Computed values

* As2Ni, (111)-oriented slab, about 10 Å thick: WC density of states within about 0.2 eV of the Fermi level 0.435 states/eV per atom
* GeLi8O8Si (space group Amm2): LAK energy of mixing from Li4GeO4 and Li4SiO4 in the Cmcm structure 2.370 meV/atom
* AuBe (space group P213): revTPSS density of states within about 0.4 eV of the Fermi level 0.234 states/eV per atom
* theta-Al2O3, (100) facet, 11.6 Å film: MACE-MPA-0 (machine-learned potential) surface energy 0.6 J/m² [measured: Al2O3 (phase not stated): mean surface energy = 0.905 J/m² (polycrystal)]
* CMoN2Nb3 (space group I4mm), (100) facet, 8.7 Å film: DFT-PBEsol surface energy 1.7 J/m²
* CGeSiSn (space group P3m1), neutral tin vacancy (V_Sn), 36-atom cell, from the pure elements: PET-MAD-S 1.6 (machine-learned potential) defect formation energy 3.9 eV
* AsIn, (110)-oriented slab, about 11 Å thick: DFT-PBE ionization potential 4.8 eV
* NbO4Y (space group P21), (001) facet, 10.6 Å film: SevenNet-l3i5 (machine-learned potential) surface energy 1.6 J/m²
* CdI2-type Br2Fe, free-standing 2D crystal, 2 layers: DFT (LDA) density of states within about 0.2 eV of the Fermi level 1.257 states/eV per atom, spin polarisation near the Fermi level -100 %, largest spin moment on one atom 3.329 μB
* L12 Pt3Sc, (111) facet, 6.9 Å film: DFT-r2SCAN density of states within about 0.2 eV of the Fermi level 0.880 states/eV per atom
* K3NaTeSeO8 (space group P3m1): r2SCAN+rVV10 (remark: doubtful: the cell and its end members may not have kept one structure) energy of mixing from K3NaSe2O8 and K3NaTe2O8 in the P-3m1 structure 6.130 meV/atom
* wurtzite GaN (space group P63mc): HSE06@PBE calculated widest gap near the Fermi level 2.918 eV, calculated gap between filled and empty levels 2.918 eV [measured: band gap = 3.5 eV (hexagonal, 0 K)]
* GeSi5N8 (space group Pm), neutral Ge-on-Si antisite (site 2 of 5), 28-atom cell: HSE06@PBE calculated widest gap near the Fermi level 5.505 eV, calculated gap between filled and empty levels 5.505 eV
* C3Si (space group R3m), (11-20) surface, 4.3 Å film: DFT-PBE surface energy 1.6 J/m²
* In4GaSb5 (space group I-4m2), (100) surface, 9.3 Å film: DFT-PBE electron affinity 4.0 eV
* ordered Mo0.5W0.5Se3 (space group P4cc): r2SCAN+rVV10 (remark: doubtful: it includes the strain energy of another functional's geometry) energy of mixing from WSe3 and MoSe3 in the P4/ncc structure -1.008 meV/atom